crystal & symmetry & functional & average Bader charge of Ga [e] & average Bader charge of Ir [e] & average Bader charge of Cl [e] \\
\hline
Cl6 Ga1 Ir1 & C2 & r2SCAN+rVV10 & 1.64 & 1.06 & -0.45 \\